crystal; functional; electronic DOS in a window of about ±0.2 eV centered on the Fermi energy [states/eV per atom]; average band velocity magnitude at EF [10⁵ m/s]
L12 NbRh₃; SCAN; 0.488; 5.675